Crystal & Space group & Case & Theory & Remark & Result \\
\hline
CsO & Immm & (010) surface, 12.7 Å film & r2SCAN meta-GGA & - & average nearest-neighbor distance 2.206 angstrom; film thickness t from the outermost nuclear positions 10.93 angstrom; shortest nearest-neighbor distance 1.509 angstrom \\
tetragonal WSi2 & I4/mmm & (001) surface, 3.9 Å film & GGA-PBE & - & average nearest-neighbor distance 2.537 angstrom; film thickness t from the outermost nuclear positions 2.503 angstrom; shortest nearest-neighbor distance 2.504 angstrom \\
rutile-type palladium(II) fluoride (001) & P4_2/mnm & 3.5 Å slab & GGA-PBEsol & - & average nearest-neighbor distance 1.931 angstrom; film thickness t from the outermost nuclear positions 1.576 angstrom; shortest nearest-neighbor distance 1.931 angstrom \\
CuPt-ordered Ga2AsSb (11-20) & - & 6.4 Å slab & GGA-PBE & - & average nearest-neighbor distance 2.540 angstrom; film thickness t from the outermost nuclear positions 4.936 angstrom; shortest nearest-neighbor distance 2.471 angstrom \\
NbW2Mo2 intermetallic & C2/m & (100) surface plane, 6.5 Å slab & GGA-PBE & - & average nearest-neighbor distance 2.645 angstrom; film thickness t from the outermost nuclear positions 4.936 angstrom; shortest nearest-neighbor distance 2.631 angstrom \\
tin germanide SnGe & Fmmm & (100) surface plane, 8.2 Å slab & GGA-PBE & - & average nearest-neighbor distance 2.723 angstrom; film thickness t from the outermost nuclear positions 5.776 angstrom; shortest nearest-neighbor distance 2.544 angstrom \\
HfNbCN (11-20) & P3m1 & 6.2 Å slab & GGA-PBEsol & - & average nearest-neighbor distance 2.093 angstrom; film thickness t from the outermost nuclear positions 4.629 angstrom; shortest nearest-neighbor distance 2.010 angstrom \\
zirconium vanadium silicide ZrVSi & P4/nmm & (100) surface plane, 7.4 Å slab & GGA-PBE & - & average nearest-neighbor distance 2.571 angstrom; film thickness t from the outermost nuclear positions 5.583 angstrom; shortest nearest-neighbor distance 2.506 angstrom \\
vanadium dioxide(R) & - & (100) surface plane, 9.1 Å slab & GGA-PBEsol & doubtful & average nearest-neighbor distance 1.827 angstrom; film thickness t from the outermost nuclear positions 8.784 angstrom; shortest nearest-neighbor distance 1.741 angstrom \\
corundum-type rhodium(III) oxide (0001) & - & 9.3 Å slab & GGA-PBE & - & average nearest-neighbor distance 1.987 angstrom; film thickness t from the outermost nuclear positions 8.040 angstrom; shortest nearest-neighbor distance 1.923 angstrom \\
pyrite-type magnesium ditelluride (111) & - & 8.2 Å slab & GGA-PBE & - & average nearest-neighbor distance 2.808 angstrom; film thickness t from the outermost nuclear positions 6.320 angstrom; shortest nearest-neighbor distance 2.655 angstrom \\
CrMoCN (11-20) & P3m1 & 4.2 Å slab & GGA-PBE & doubtful & average nearest-neighbor distance 1.959 angstrom; film thickness t from the outermost nuclear positions 2.763 angstrom; shortest nearest-neighbor distance 1.879 angstrom \\
nickel cobalt silicide NiCoSi4 & R-3m & (11-20) surface plane, 5.7 Å slab & GGA-PBE & - & average nearest-neighbor distance 2.313 angstrom; film thickness t from the outermost nuclear positions 3.872 angstrom; shortest nearest-neighbor distance 2.296 angstrom \\
Ga2Al3PAs4 & I-4m2 & (100) surface, 8.0 Å film & GGA-PBEsol & - & average nearest-neighbor distance 2.410 angstrom; film thickness t from the outermost nuclear positions 6.684 angstrom; shortest nearest-neighbor distance 2.338 angstrom \\
iridium platinum germanide IrPtGe2 & Pmc2_1 & (010) surface plane, 18.8 Å slab & GGA-PBE & - & average nearest-neighbor distance 2.474 angstrom; film thickness t from the outermost nuclear positions 17.37 angstrom; shortest nearest-neighbor distance 2.432 angstrom \\
ScInO3 & R3c & (11-20) surface, 5.4 Å film & GGA-PBEsol & - & average nearest-neighbor distance 2.026 angstrom; film thickness t from the outermost nuclear positions 4.544 angstrom; shortest nearest-neighbor distance 1.904 angstrom \\
strontium silver arsenide SrAg2As2 & P4/nmm & (100) surface plane, 4.4 Å slab & GGA-PBEsol & - & average nearest-neighbor distance 2.664 angstrom; film thickness t from the outermost nuclear positions 2.917 angstrom; shortest nearest-neighbor distance 2.521 angstrom \\
Ge2SeTe & P2_1/m & ultrathin sheet, layer count 2 & rev-vdW-DF2 & - & average nearest-neighbor distance 2.687 angstrom \\
B20 ruthenium monosilicide (001) & - & 7.1 Å slab & GGA-PBE & - & average nearest-neighbor distance 2.433 angstrom; film thickness t from the outermost nuclear positions 5.495 angstrom; shortest nearest-neighbor distance 2.424 angstrom \\
Ta2AsP (010) & Imm2 & 5.1 Å slab & GGA-PBEsol & - & average nearest-neighbor distance 2.506 angstrom; film thickness t from the outermost nuclear positions 3.385 angstrom; shortest nearest-neighbor distance 2.447 angstrom \\
MoP & P-6m2 & (11-20) surface, 9.7 Å film & GGA-PBE & - & average nearest-neighbor distance 2.428 angstrom; film thickness t from the outermost nuclear positions 8.405 angstrom; shortest nearest-neighbor distance 2.378 angstrom \\
hafnium zirconium silicide HfZrSi2 & P2_1/m & (010) surface plane, 7.6 Å slab & GGA-PBE & - & average nearest-neighbor distance 2.551 angstrom; film thickness t from the outermost nuclear positions 5.824 angstrom; shortest nearest-neighbor distance 2.412 angstrom \\
lead tin selenide PbSnSe3 & R3m & ultrathin sheet, layer count 2 & rev-vdW-DF2 & - & average nearest-neighbor distance 2.801 angstrom; vertical height h between the lowest and highest atoms 17.02 angstrom; average layer spacing d_avg 9.793 angstrom \\
hafnium titanate (HfTiO4) & C2/m & (001) surface plane, 14.4 Å slab & GGA-PBEsol & - & average nearest-neighbor distance 1.919 angstrom; film thickness t from the outermost nuclear positions 14.41 angstrom; shortest nearest-neighbor distance 1.817 angstrom \\
Ti & P6/mmm & (0001) surface, 6.5 Å film & GGA-PBEsol & - & average nearest-neighbor distance 2.631 angstrom; film thickness t from the outermost nuclear positions 5.325 angstrom; shortest nearest-neighbor distance 2.607 angstrom \\
vanadium disilicide (VSi2) & - & slab cut parallel to the (001) plane, ~10 Å thick, outermost V replaced by Nb & DFT-LDA & - & average nearest-neighbor distance 2.472 angstrom; vertical height h between the lowest and highest atoms 8.461 angstrom; distance from a substituted site to the nearest host atom in the film 2.519 angstrom \\
cadmium zinc sulfide CdZnS2 & P3m1 & (11-20) surface plane, 3.9 Å slab & GGA-PBEsol & - & average nearest-neighbor distance 2.294 angstrom; film thickness t from the outermost nuclear positions 2.531 angstrom; shortest nearest-neighbor distance 2.243 angstrom \\
indium scandium aluminum nitride In2ScAlN4 & Cm & (010) surface plane, 8.6 Å slab & GGA-PBE & - & average nearest-neighbor distance 1.982 angstrom; film thickness t from the outermost nuclear positions 7.145 angstrom; shortest nearest-neighbor distance 1.818 angstrom \\
NiAs-type SnCu (10-10) & - & 10.7 Å slab & GGA-PBEsol & - & average nearest-neighbor distance 2.565 angstrom; film thickness t from the outermost nuclear positions 9.071 angstrom; shortest nearest-neighbor distance 2.493 angstrom \\
potassium magnesium arsenide KMgAs & P6_3mc & (11-20) surface plane, 8.9 Å slab & GGA-PBEsol & - & average nearest-neighbor distance 2.802 angstrom; film thickness t from the outermost nuclear positions 9.184 angstrom; shortest nearest-neighbor distance 2.544 angstrom \\
LiInBr2I2 & P2/m & ultrathin sheet, layer count 2 & PBE+D3(BJ) & - & average nearest-neighbor distance 2.770 angstrom; vertical height h between the lowest and highest atoms 10.25 angstrom; average layer spacing d_avg 6.629 angstrom \\
hafnium titanium nitride HfTiN2 & P-6m2 & (11-20) surface plane, 7.6 Å slab & GGA-PBEsol & - & average nearest-neighbor distance 2.064 angstrom; film thickness t from the outermost nuclear positions 6.100 angstrom; shortest nearest-neighbor distance 1.953 angstrom \\